| Crystal | Space group | Functional | Result |
|---|---|---|---|
| BN2Sc | P4/mmm, No. 123 | MACE-MPA-0 (machine-learned potential) | Voigt–Reuss–Hill shear modulus 124.3 GPa; E_VRH 314.6 GPa; elastic tensor component C11 446.8 GPa; elastic tensor component C12 100.6 GPa; elastic tensor component C13 137.8 GPa; elastic tensor component C33 372.1 GPa |
| NbRu3TaTi | Pmm2, No. 25 | PET-OMAD-S (machine-learned potential) | Voigt–Reuss–Hill shear modulus 54.33 GPa; E_VRH 151.2 GPa |
| AgCu2Sn | P-6m2, No. 187 | PET-OMat-S (machine-learned potential) | Voigt–Reuss–Hill shear modulus 13.50 GPa; E_VRH 38.47 GPa; elastic tensor component C11 87.74 GPa; elastic tensor component C12 80.61 GPa; elastic tensor component C13 78.31 GPa; elastic tensor component C33 138.6 GPa |
| HfN2Nb2W | P4mm, No. 99 | PET-OMat-S (machine-learned potential) | Voigt–Reuss–Hill shear modulus 67.39 GPa; E_VRH 183.9 GPa; elastic tensor component C11 315.8 GPa; elastic tensor component C12 188.5 GPa; elastic tensor component C13 186.6 GPa; elastic tensor component C33 284.4 GPa |
| PtAs2 | Pa-3 | GGA-PBE | Voigt–Reuss–Hill shear modulus 82.32 GPa; E_VRH 205.4 GPa; elastic tensor component C11 288.9 GPa; elastic tensor component C12 58.80 GPa; elastic tensor component C44 65.62 GPa; polycrystalline Poisson's ratio ν (Hill average) 0.247 |
| Li8PbGeO8 | Amm2 | SevenNet-0 (machine-learned potential) | Voigt–Reuss–Hill shear modulus 35.15 GPa; E_VRH 89.75 GPa; polycrystalline Poisson's ratio ν (Hill average) 0.277; longitudinal sound speed in the polycrystalline material 5.345 km s⁻¹; transverse sound velocity v_t of the polycrystalline aggregate 2.970 km s⁻¹; Θ_D (elastic) 446.5 K |
| HfMoN2 | P-6m2, No. 187 | PET-OMat-S (machine-learned potential) | Voigt–Reuss–Hill shear modulus 73.29 GPa; E_VRH 200.3 GPa; polycrystalline Poisson's ratio ν (Hill average) 0.366; longitudinal sound speed in the polycrystalline material 5.910 km s⁻¹; transverse sound velocity v_t of the polycrystalline aggregate 2.714 km s⁻¹; Θ_D (elastic) 391.1 K |
| MnO2Zn | P3m1, No. 156 | rigid-ion Morse (force field) | Voigt–Reuss–Hill shear modulus 27.00 GPa; E_VRH 75.01 GPa; elastic tensor component C11 155.7 GPa; elastic tensor component C12 103.7 GPa; elastic tensor component C13 93.96 GPa; elastic tensor component C33 129.3 GPa |
| Hf3N8Ti5 | P-4m2, No. 115 | SevenNet-l3i5 (machine-learned potential) | Voigt–Reuss–Hill shear modulus 130.7 GPa; E_VRH 336.2 GPa; ΔE vs. Pmmm order -3.874 meV per atom; polycrystalline Poisson's ratio ν (Hill average) 0.286; longitudinal sound speed in the polycrystalline material 7.059 km s⁻¹; transverse sound velocity v_t of the polycrystalline aggregate 3.861 km s⁻¹ |
| O5SbTa | Pm, No. 6 | PET-MAD-S 1.6 (machine-learned potential) | Voigt–Reuss–Hill shear modulus 67.37 GPa; E_VRH 181.2 GPa; polycrystalline Poisson's ratio ν (Hill average) 0.344; longitudinal sound speed in the polycrystalline material 6.547 km s⁻¹; transverse sound velocity v_t of the polycrystalline aggregate 3.190 km s⁻¹; Θ_D (elastic) 445.8 K |
| Ga2BN3 | R3 | PET-MAD-S 1.6 (machine-learned potential) | Voigt–Reuss–Hill shear modulus 138.2 GPa; E_VRH 347.3 GPa; elastic tensor component C11 421.7 GPa; elastic tensor component C12 156.2 GPa; elastic tensor component C13 108.1 GPa; elastic tensor component C33 555.5 GPa |
| Ge11Pb | P3m1, No. 156 | PET-OMAD-S (machine-learned potential) | Voigt–Reuss–Hill shear modulus 31.52 GPa; E_VRH 79.78 GPa; elastic tensor component C11 100.1 GPa; elastic tensor component C12 36.54 GPa; elastic tensor component C13 29.60 GPa; elastic tensor component C33 119.2 GPa |
| Ag3Co2CuSn2 | P-4m2, No. 115 | PET-OMat-S (machine-learned potential) | Voigt–Reuss–Hill shear modulus 24.46 GPa; E_VRH 67.84 GPa; polycrystalline Poisson's ratio ν (Hill average) 0.387; longitudinal sound speed in the polycrystalline material 3.724 km s⁻¹; transverse sound velocity v_t of the polycrystalline aggregate 1.602 km s⁻¹; Θ_D (elastic) 213.1 K |
| Li2PbTl | Fm-3m, No. 225 | PET-OMat-S (machine-learned potential) | Voigt–Reuss–Hill shear modulus 14.61 GPa; E_VRH 37.82 GPa; elastic tensor component C11 48.26 GPa; elastic tensor component C12 21.86 GPa; elastic tensor component C44 15.63 GPa; polycrystalline Poisson's ratio ν (Hill average) 0.294 |
| Ba2TiTaO6 | P4/mmm | MACE-MPA-0 (machine-learned potential) | Voigt–Reuss–Hill shear modulus 86.58 GPa; E_VRH 217.5 GPa; elastic tensor component C11 256.8 GPa; elastic tensor component C12 78.59 GPa; elastic tensor component C13 94.76 GPa; elastic tensor component C33 291.3 GPa |
| CSi5 | P3m1 | GFN1-xTB (tight binding) | Voigt–Reuss–Hill shear modulus 44.05 GPa; E_VRH 113.9 GPa; elastic tensor component C11 136.8 GPa; elastic tensor component C12 69.93 GPa; elastic tensor component C13 51.47 GPa; elastic tensor component C33 215.4 GPa |